Calculated properties

Mg2SnSiN4 in I-4 (+3% biaxial strain in the (100) plane) was studied in DFT (LDA), where its electron effective mass equals 0.26 m_e.